Simulation summary

Ba1 O3 Sb1 (R-3, No. 148), -0.75% biaxial strain in the (11-20) plane by SevenNet-0 (machine-learned potential) -> E(ε) − E(0) 1.047 meV atom⁻¹, mean biaxial stress (tension positive) -1.406 GPa
rock-salt SrO, +1.5% uniaxial strain along [001] by PBEsol -> E(ε) − E(0) 1.757 meV atom⁻¹, uniaxial stress (tension positive) 2.237 GPa
P1 Ta1 (I41md, No. 109), -1.2% uniaxial strain along [001] by r²SCAN -> E(ε) − E(0) 1.568 meV atom⁻¹, uniaxial stress (tension positive) -2.830 GPa
Mg5 S2 Te4 Zn1 (P3m1, No. 156), +1.2% biaxial strain in the (0001) plane by PET-MAD-S 1.6 (machine-learned potential) -> E(ε) − E(0) 1.977 meV atom⁻¹, mean biaxial stress (tension positive) 0.914 GPa
In1 N3 Sc2 (P-3m1, No. 164), -3.6% biaxial strain in the (0001) plane by PBEsol -> E(ε) − E(0) 47.51 meV atom⁻¹, mean biaxial stress (tension positive) -19.01 GPa
In2Al2N3P (Cm), +1% uniaxial strain along [001] by r²SCAN+D3(BJ)-ATM -> E(ε) − E(0) 0.797 meV atom⁻¹, uniaxial stress (tension positive) 1.712 GPa
Ag1 Na1 Se4 Y2 (P2/m, No. 10), -1% uniaxial strain along [010] by PBEsol -> E(ε) − E(0) 0.611 meV atom⁻¹, uniaxial stress (tension positive) -0.823 GPa
B3 AlSb, -3% uniaxial strain along [111] by r²SCAN -> E(ε) − E(0) 8.357 meV atom⁻¹, uniaxial stress (tension positive) -3.006 GPa